crystal & symmetry & functional & mean Bader charge (Ag) [e] & mean Bader charge (Sb) [e] \\
\hline
AgSb & P-1 & DFT-r2SCAN & -0.04 & 0.04 \\